DFT results

Hf3Ir3Co3AlIn2 (space group Imm2) by PBEsol → density of states within about 0.4 eV of the Fermi level 0.462 states/eV per atom, spin polarisation near the Fermi level 24.93 %, shear modulus (Hill average) 75.73 GPa, Young's modulus (Hill average) 201.3 GPa, highest zone-centre vibration of the computed cell 299.4 cm⁻¹, largest spin moment on one atom 0.957 μB
ordered In1.5Ga0.5S2Te (space group Cm), neutral native S interstitial (S_i), cell size N_atoms = 30 by HSE06 → density of states within about 0.4 eV of the Fermi level 0.005 states/eV per atom
half-Heusler ZrNiBi, Fe on the Ni site (Fe_Ni), 1/8 substitution by r2SCAN → density of states within about 0.4 eV of the Fermi level 0.555 states/eV per atom
MgMnPd14 (space group P4/mmm), neutral Pd vacancy (site 1 of 5), 32-atom cell by r²SCAN+rVV10 → density of states within about 0.4 eV of the Fermi level 0.981 states/eV per atom, spin polarisation near the Fermi level -14.74 %, largest spin moment on one atom 4.283 μB
Ta3IrRh2 (space group P4/mmm), neutral Rh on the Ta site (Rh_Ta) (next to 8 Rh and 4 Ta), cell size N_atoms = 24 by r²SCAN+SOC → density of states within about 0.4 eV of the Fermi level 0.725 states/eV per atom
ordered MgIn0.5Ga0.5 (space group P4/mmm) by v2-sregTM → density of states within about 0.4 eV of the Fermi level 0.373 states/eV per atom
Hf3Zr3NiSb2 (space group P31m), neutral vacant Zr site (Va_Zr), cell size N_atoms = 27 by r2SCAN → density of states within about 0.4 eV of the Fermi level 0.778 states/eV per atom
Nb2AuC (space group R-3m), Cd on the Au site (Cd_Au), 1/7 substitution by HSEsol → density of states within about 0.4 eV of the Fermi level 0.422 states/eV per atom
Ti4Co7Ge6 (space group Im-3m), As on the Ge site (As_Ge), 1/12 substitution by r2SCAN → density of states within about 0.4 eV of the Fermi level 0.785 states/eV per atom
ZrCu9In2 (space group R-3m), neutral In vacancy, 36-atom cell by r²SCAN+SOC → density of states within about 0.4 eV of the Fermi level 0.439 states/eV per atom
CaYAuGe (space group F-43m) by HISS → density of states within about 0.4 eV of the Fermi level 0.249 states/eV per atom
AgCuAl2 (space group P3m1) by vdW-DF3-opt2 → density of states within about 0.4 eV of the Fermi level 0.301 states/eV per atom
La2PtSe (space group R-3m) by r2SCAN → density of states within about 0.4 eV of the Fermi level 0.701 states/eV per atom
Nb2Pd (space group P4/nmm), Ag substituting for Pd, 1 in 8 by HSE06 → density of states within about 0.4 eV of the Fermi level 0.642 states/eV per atom
La2Pt3AgSi4 (space group P-4m2), Ge on the Si site (Ge_Si) (site 1 of 3), Ge doping level: 12.5% by r²SCAN+SOC → density of states within about 0.4 eV of the Fermi level 0.403 states/eV per atom
Ir5Al (space group Cmmm), Pt on the Ir site (Pt_Ir) (site 1 of 3), 1/30 substitution by HSE06 → density of states within about 0.4 eV of the Fermi level 0.614 states/eV per atom